With r²SCAN, we obtain for cubic BaF2 in Fm-3m, cubic (fluorite phase, (111)[11-2] shear deformation with the remaining strain components free to relax) a true shear stress at a shear strain of 21% of 5.40 GPa and a true shear stress at a shear strain of 24.5% of 6.35 GPa.
Calculations on an unsupported Ø 1.36 nm nanowire with [010] axial orientation, made of orthorhombic TiSi in Pnma, orthorhombic (36 atoms per unit cell, composition Ti18Si18, T = 300 K, transport along the wire axis) with r²SCAN (remark: not checked against measurements; magnetic here, unlike the bulk, perhaps spuriously; functionals differ widely on its moments; another spin state competes) yield a ballistic electrical conductance for a chemical potential shift of -0.2 eV of 5.27 G₀, a ballistic electrical conductance for a chemical potential shift of -0.1 eV of 4.04 G₀, a ballistic electrical conductance for a chemical potential shift of +0.1 eV of 4.34 G₀ and a ballistic electrical conductance for a chemical potential shift of +0.2 eV of 3.38 G₀.
Calculations on the reaction O-Sn(iPr)(NMe2)2* + H2O → O-Sn(iPr)(NMe2)(OH)* + HNMe2 (co-reactant's ligand exchange; following O-H* + Sn(iPr)(NMe2)3 → O-Sn(iPr)(NMe2)2* + HNMe2; the grafted Sn is bonded to one O and one OH of the surface) on wurtzite ZnO(0001) with a bridging hydroxyl coverage of 5.6 OH/nm² (A = 1.08 nm² per surface cell) with r2SCAN+rVV10 (remark: this method missed its lab check on barriers; a higher saddle may lie on the way; a lower path may exist; the barrier may be largely the molecule's release from another site; the polar slab has an unscreened field) yield an activation barrier from the adsorbed state of 1.13 eV, an ETS relative to separated reactants of -0.06 eV and a reverse barrier from the adsorbed products of 0.98 eV.
With harmonic transition-state theory on RPBE//rev-vdW-DF2, we obtain for the conversion of adsorbed CH3OH and adsorbed bromine into adsorbed CH3O and adsorbed HBr on W(110) a base-10 logarithm of the per-site forward rate constant in s⁻¹ at 200 °C and unit coverages of -1.9, a base-10 logarithm of the per-site forward rate constant in s⁻¹ at 300 °C and unit coverages of 0.6, a base-10 logarithm of the per-site forward rate constant in s⁻¹ at 400 °C and unit coverages of 2.3 and a log₁₀(k_−1/s⁻¹), reverse step, per site with θ = 1 for each reacting adsorbate, T = 300 °C of 9.1.
Calculations on a single Sr impurity in hydrogenated a-SiC with 42% H (q = +2 e, Fermi level in mid-gap, arithmetic mean over the global-minimum sites of the cells) with PBEsol on r2SCAN geometries (remark: not checked against measurements; the glass is a bond-switching model) yield a solution energy relative to bulk Sr of 0.63 eV and a solution energy referenced to the isolated Sr atom of -1.18 eV.
Calculations on Hf at the coincidence interface of Mo(110) with Ta-terminated WC-type TaN(0001) (one solute atom per 1.05 nm², matched at 15:14 surface cells, rotated by 0.4°, TaN strained by 1.4% and -0.7%) with RPBE (remark: the same calculation in r2SCAN missed its lab check; an idealized interface, with no sites tried inside the TaN) yield a ΔW_sep per solute atom (Rice-Wang), solute on the Mo fracture surface, negative for embrittlement of -0.77 eV.
Calculations on the etch step (*O)2SiF2 + HF(g) → (*O)SiF3 + *OH (HF breaking the Si-O back bond) on amorphous SiO2 surface with 4.1 OH nm⁻² (initial first coordination shell of one Si: F at 1.58, 1.58 Å and O at 1.59, 1.61 Å, in-plane cell area 1.45 nm²) with transition-state theory on rev-vdW-DF2//r2SCAN+rVV10 (remark: r2SCAN+rVV10 missed its lab check on barriers; one patch of a glass that a learned potential made; one site of one small amorphous model; the surface is metastable, as it has a lower form) yield a lg(k/s⁻¹) at 25 °C, reactant already adsorbed of -4.1, a lg(k/s⁻¹) at 250 °C, reactant already adsorbed of 2.9 and a lg(k/s⁻¹) at 600 °C, reactant already adsorbed of 6.7.
Calculations on an O–Mn defect pair (O(N)–Mn(Ga)) in GaN (charge 0, spin 5/2, about Cs symmetry, nucleus: Ga with 4 N at 1.90 to 1.96 Å, 3.19 Å from the atom with the most spin, mean of 2 alike) with HSE (remark: the isotropic part lacks core polarization) yield a principal value of A(⁶⁹Ga) closest to zero of 8.41 MHz, a ⁶⁹Ga principal hyperfine coupling constant (second largest in magnitude) of 9.25 MHz and a gallium-69 hyperfine parameter along the principal axis of strongest coupling of 10.7 MHz.
With harmonic transition-state theory on RPBE//rev-vdW-DF2, we obtain for the reaction Ni(Me-amd)2* → Ni(CH3NC(CH3)NCH2)(Me-amd)* + H* on Ni/Si-terminated NiSi(111) precovered with 2.6 N(CH3)2 per nm² (1.54 nm² cell, Me-amd: N,N'-dimethylacetamidinate) (remark: the surface itself rearranges; the layer rearranges into a higher form than its reference, and a lower one may exist; only an estimate, as no saddle converged; may be too fast, as any rise to the separated fragments isn't counted) a log10 of the reactive sticking probability at 300 °C, assuming no blocking by the layer of -30.1.
With HSE06 on r2SCAN geometries, we obtain for the nearest metal to an H on metal at interstitial H (charge -1) in amorphous In-Ga oxide (In:Ga = 1:1) (remark: such values missed their lab check; a learned potential made the glass; some sites include a lasting rearrangement of the glass; most sites probably have a lower form) a magnitude of the ⁷¹Ga quadrupole coupling constant C_Q, averaged over 20 sites where the metal is Ga of 19.7 MHz, a ⁷¹Ga nuclear quadrupole coupling constant C_Q (smallest absolute value, 20 sites with Ga in that position) of 9.9 MHz, a largest magnitude of the ⁷¹Ga quadrupole coupling constant C_Q over 20 sites where the metal is Ga of 30.9 MHz, a 1σ spread of the ⁷¹Ga NQCC (C_Q, absolute value) across 20 Ga-occupied sites of 6.8 MHz, a mean absolute ⁷¹Ga quadrupolar coupling constant C_Q for the 7 GaO_3H_1 sites of 23.1 MHz and a mean absolute ⁷¹Ga quadrupolar coupling constant C_Q for the 12 GaO_4H_1 sites of 17.9 MHz.
With rev-vdW-DF2 on r2SCAN+rVV10 geometries, we obtain for the reaction Nb-O + CH3OH → Nb-OCH3 + H-O of one molecule with one Nb-O bond in non-crystalline Nb2O5 (attack on the Nb of an NbO6 unit at one 2.05 Å bond chosen for a low saddle point, leaving O shared by 2 Nb with a bridging angle of 135°) (remark: barely checked against measurements; a learned potential made the glass; probably about 0.2 eV too low, to judge by coupled cluster on molecules; the search is unsure in glasses with a metal; the attacked bond doesn't fully break) an energy of the activated complex relative to the free gas and the bare glass of 0.36 eV and an activation energy Ea from the lowest-energy pre-reaction state at the bond of 1.04 eV.
Calculations on a Zn atom (neighbours O at 1.87, 2.00 and 2.03 Å; nearest metal Zn at 2.75 Å; 1.94 Å from the defect) with the most spin in its sphere at an O vacancy with one H 2.7 Å away (charge 0; as H on metal; the missing O was bonded to 1 In and 3 Zn; the metals nearest to the vacant site are Zn at 1.8 Å, Zn at 1.9 Å, Zn at 1.9 Å, In at 2.6 Å and In at 2.9 Å) in In-Zn-O in the amorphous phase (In:Zn at. ratio 1:2) with r²SCAN (remark: a learned potential made the glass; it may ionize in a larger cell; this form is never the stable one in HSE06) yield a s-channel spin population in the atom's projector augmented-wave sphere of 0.065 electrons, a np↑ − np↓ within the atomic PAW sphere of 0.060 electrons and a nd↑ − nd↓ in the atom's PAW sphere of 0.001 electrons.